DFT results

diffusion of the Al self-interstitial along the Σ5 (310)[001] symmetric tilt grain boundary in θ-CuAl2 was studied in RPBE (remark: not checked against measurements; may depend on the cell's width; the defect's lowest form includes an antisite, and might come apart), where its migration barrier in the easiest direction minus the bulk's equals 0.15 eV and its migration barrier in the easiest direction minus the bulk's, plus the segregation energy equals -0.72 eV.
Within r2SCAN meta-GGA, diffusion of the Al interstitial or interstitialcy along the Σ7 (321)[-111] symmetric tilt grain boundary in diamond-cubic Si (charge +1) (remark: not checked against measurements; no finite-size charge correction; not relaxed in its magnetic state) is found to have a migration barrier in the easiest direction minus the bulk's of -0.37 eV.
Within DFT (PBEsol), diffusion of the Ti self-interstitial along the coincidence interface of C54 TiSi2(001) with bcc Ta(110) (matched at 6:15 surface cells, rotated by 10.7°, Ta strained by 1.6% and 0.2%, with a the shortest axis and c the longest) (remark: the same calculation in r2SCAN missed its lab check; an idealized interface; a path might leave an antisite behind) is found to have a migration barrier in the easiest direction minus the bulk's of 1.27 eV and a migration barrier in the easiest direction minus the bulk's, plus the segregation energy of -1.79 eV.
Within r2SCAN meta-GGA, diffusion of the Al self-interstitial along the coincidence interface of RuAl(110) with Ti-terminated TiN(111) (13:21 surface unit cells, twist angle 11.3°, in-plane strain in TiN of 1.7% and -1.2%) (remark: this method missed its lab check; an idealized interface; the defect's lowest form includes an antisite, and might come apart; may depend on the cell's width; a path might leave an antisite behind) is found to have a migration barrier in the easiest direction minus the bulk's of 0.62 eV and a migration barrier in the easiest direction minus the bulk's, plus the segregation energy of -0.85 eV.
Within RPBE, diffusion of the Ni self-interstitial along the (011) twin boundary in MnP-type NiSi (remark: not checked against measurements; a path might leave an antisite behind) is found to have a migration barrier in the easiest direction minus the bulk's of -0.73 eV and a migration barrier in the easiest direction minus the bulk's, plus the segregation energy of -0.92 eV.
Within r2SCAN+rVV10, diffusion of the Co vacancy along the coincidence interface of B20 CoSi(001) with two sheets of graphene (commensurate 4:15 surface cells, θ = 15°, ε(graphene) = 0.8%, -3%) (remark: the same calculation in r2SCAN missed its lab check; an idealized interface; the host has moments that may be an artifact; not relaxed in its magnetic state; the saddle's electronic state is unsure; the interface was relaxed in a higher electronic state) is found to have a migration barrier in the easiest direction minus the bulk's of -1.09 eV and a migration barrier in the easiest direction minus the bulk's, plus the segregation energy of -1.45 eV.
diffusion of the Si self-interstitial along the coincidence interface of B20 CoSi(001) with Ru(0001) (5:15 surface unit cells, twist angle 11.6°, in-plane strain in Ru of 2.5% and -1.4%) was studied in RPBE (remark: the same calculation in r2SCAN missed its lab check; an idealized interface; not relaxed in its magnetic state; the defect's lowest form includes an antisite, and might come apart; the interface was relaxed in a higher electronic state), where its migration barrier in the easiest direction minus the bulk's equals 1.13 eV and its migration barrier in the easiest direction minus the bulk's, plus the segregation energy equals -3.51 eV.
Within DFT (PBEsol), diffusion of the Sc self-interstitial along the coincidence interface of Al3Sc(111) with O-terminated α-quartz SiO2(0001) (3:4 surface unit cells, twist angle 30°, in-plane strain in SiO₂ of 1.7% and 1.7%) (remark: the same calculation in r2SCAN missed its lab check; an idealized interface; metastable, as the host can rebuild around the defect; a path might leave an antisite behind; may depend on the cell's width; the defect's lowest form includes an antisite, and might come apart; a lower structure may exist) is found to have a migration barrier in the easiest direction minus the bulk's of 1.21 eV and a migration barrier in the easiest direction minus the bulk's, plus the segregation energy of -3.37 eV.